PET-OMat-S (machine-learned potential) gives tellurium substituting for sulfur (site 2 of 3) in monoclinic Sr2SiS4 in #11 (1 in 16) a substitution energy of 1.16 eV.
SG4 predicts that Sb substituting for Hg (site 2 of 2) in CdHg3Se4 in Pmn21 (16.7% Sb) has a calculated maximum gap around the Fermi energy of 0.443 eV and a calculated energy gap between occupied and unoccupied states of 0.000 eV.
HSEsol predicts that monoclinic Sr5N2Se2(110) surface in #12 (9.2 Å film) (remark: doubtful: it includes the strain energy of another functional's geometry) has a surface energy σ of 0.58 J/m².
r²SCAN+D3(BJ)+SOC predicts that Mg6Ga2N in Fm-3m has a calculated VBM–CBM gap of 0.00 eV.
DFT-r2SCAN gives CuInSnTe4 in I-4 a formation energy from the elements of -0.29 eV atom⁻¹.
HISS gives cubic AcSCl(110) surface in #216 (7.4 Å film) an E_vac − E_CBM of 1.45 eV.
DFT-r2SCAN predicts that a neutral palladium-on-magnesium antisite in tetragonal MgPd5Ga in #123 (28-atom cell) has a DOS near EF (about ±0.4 eV) of 0.658 states/eV per atom.
DFT-r2SCAN gives InAlTe3 in Cc a mean atomic volume of 35.0 Å³ per atom.
DFT-PBEsol predicts that a thin (10-10)-oriented layer of CaAuSb (about 8 Å thick, with In for the outermost Au) has a DOS near EF (about ±0.2 eV) of 0.619 states/eV per atom.
Experimentally, H4NCl (solid, Pm-3m) has a bulk modulus of 19.7 GPa. SevenNet-l3i5 (machine-learned potential) gives H4NCl in P-43m an incompressibility of 26 GPa.
DFT-HSE06 gives tetragonal TiNbSb in #129 (remark: doubtful: it includes the strain energy of another functional's geometry) a formation energy from the elements of -0.41 eV atom⁻¹.
DFT (LDA) gives cubic RbK2P in #225 (remark: doubtful: it includes the strain energy of another functional's geometry) a formation energy from the elements of -0.25 eV atom⁻¹.
HSE03 predicts that monoclinic Ta6Nb2CN3 in #10 has a DOS near EF (about ±0.4 eV) of 0.360 states/eV per atom.
DFT-r2SCAN predicts that Mg substituting for Ti in Ti2InN in P63/mmc (1 in 16) has a unit-cell edge length a of 3.092 Å, a cell parameter along the c axis of 13.95 Å, an average distance from the dopant site to its 3 nearest neighbors of 2.179 Å and an atomic volume change ΔΩ/Ω0 of 0.886 %.
r²SCAN+SOC gives manganese substituting for molybdenum in tetragonal WMoSn in #139 (1 in 10) a DOS near EF (about ±0.4 eV) of 0.390 states/eV per atom.
DFT-r2SCAN predicts that the (010) surface of VPd5 in Cmmm (11.4 Å film) has a magnetization M of 0.20 μB per atom.